Calculated properties

CeU3Np2S6 (space group C2/m)
functional: HSE06
calculated bandgap energy: 0.00 eV

CoNi2GeH (space group P4/mmm)
functional: HSE06
calculated bandgap energy: 0.00 eV

C17H15NO (space group P-1)
functional: HSE06
calculated bandgap energy: 3.79 eV

LaRhIr2Ga4 (space group R-3m)
functional: r²SCAN
calculated bandgap energy: 0.00 eV

Sr5Ga2F16 (space group Ccce)
functional: HSE06
calculated bandgap energy: 8.71 eV

ZnCo3Fe8O16 (space group P-4m2)
functional: r2SCAN+U
calculated bandgap energy: 0.98 eV

Ni2MnGe (space group P4/mmm)
functional: r²SCAN
calculated bandgap energy: 0.00 eV

C13H14O7 (space group C2/c)
functional: r2SCAN+rVV10
calculated bandgap energy: 2.73 eV